Simulation summary

Formula; Symmetry; System; Functional; Result
Ba2Cu2HfS5; C2/m; -; r2SCAN+rVV10; energy of formation -1.69 eV per atom
I1 Pr1 Te1; Pmmn; Na at an interstitial site; the study of a defect (r2SCAN+rVV10, against HSE06's band edges); "defect's formation energy in mid-gap, under the growth that favours it -0.73 eV; interstitial's formation energy in mid-gap, from its element -2.00 eV"
Sc3GaO6; P1; -; r2SCAN; energy of formation -3.38 eV per atom
Cu1 K2 S4 Ta1; Fddd; -; r2SCAN; volume 26.6 Å³ per atom